Simulation summary

With N12, we obtain for GeSeTe (C2/m) (remark: doubtful: it includes the strain energy of another functional's geometry) a formation enthalpy of -0.06 eV per atom.
With HSE06, we obtain for ordered Sn0.4Ge0.6 (Imma) (remark: doubtful: it includes the strain energy of another functional's geometry) a formation enthalpy of 0.07 eV per atom.
Calculations on Cs2ZnI3Cl (Immm) with PET-MAD-S 1.6 (machine-learned potential) yield a bulk modulus B of 15 GPa.
Calculations on MoPt8 (I4/mmm) with PET-OMat-S (machine-learned potential) yield an elastic stiffness constant C44 of 104.9 GPa, a Poisson's ratio (Hill) of 0.356, a longitudinal sound velocity vl (polycrystalline) of 4.229 km s⁻¹, an isotropic aggregate VS of 2.001 km s⁻¹ and a Debye temperature from elastic constants of 268.7 K.
With r2SCAN, we obtain for CaMg5Bi4 (P-3m1) a mass per unit volume of 5.726 g/cm³, a mean nearest-neighbour distance of 2.974 angstrom, an a-axis lattice constant of 4.703 angstrom, a lattice constant c of 15.10 angstrom and a mean distance d_avg of the 7 nearest atoms from the Bi site of 3.061 angstrom.
Calculations on FeGa (Pm-3m) with r2SCAN yield an a-axis lattice constant of 2.939 angstrom, a mass per unit volume of 8.210 g/cm³ and a mean nearest-neighbour distance of 2.546 angstrom.
With AM05, we obtain for ZrNb3C4 (I4/mmm) a D(E) averaged from about 0.2 eV below to about 0.2 eV above EF of 0.334 states/eV per atom.
With optB88-vdW, we obtain for Ni7Hg (Fm-3m) a net spin moment of 0.38 μB per atom.
Calculations on ordered CdSe0.5Te0.5 (I-42d) with PET-OMat-S (machine-learned potential) yield a volume per atom of 33.0 Å³ per atom.
With rev-vdW-DF2, we obtain for Cd3Hg3Se2Te2S2 (Cm) (remark: doubtful: it includes the strain energy of another functional's geometry) an energy of mixing ΔE_mix (reference states: Cd3Hg3Se2Te4 and Cd3Hg3Se2S4, both in space group Cm) of 9.991 meV atom⁻¹.
With HSE06, we obtain for MgCd2S3 (P3m1) an a-axis lattice constant of 4.124 angstrom, a lattice constant c of 20.01 angstrom, a mass per unit volume of 3.891 g/cm³ and a mean nearest-neighbour distance of 2.503 angstrom.
Calculations on TiMoGeC3 (P3m1) (-0.8% biaxial strain in the (0001) plane) with HSE06 yield a volume per atom of 12.4 Å³ per atom.